Q: What does PET-MAD-S 1.6+D3(BJ) (machine-learned potential) give for Ba6N2BiAs in Fm-3m (remark: doubtful: the cell and its end members may not have kept one structure)?
A: The energy relative to the composition-weighted average of Ba3NBi and Ba3NAs in their Pm-3m forms is 5.906 meV atom⁻¹.